Calculated properties

Calculations on one N2 molecule on free-standing monolayer h-BN with a ten-atom hole (two fused rings) whose 8 rim atoms each carry one H (the relaxed defect's two sides differ, and one is called the upper, in its physisorption well on the way out below) with r²SCAN+rVV10 yield a largest shift in position of a sheet atom of 0.38 Å and a net spin magnetic moment μs of 0.00 μB.